Calculated properties

r2SCAN+rVV10 gives Al₂Fr₂Sb₃ (space group C2/m) a states at Fermi level with spin-orbit coupling of 0.23 per eV per atom.
r2SCAN meta-GGA gives Y3ScZn2 (space group Pmc21) a states at the Fermi level of 0.32 per eV per atom.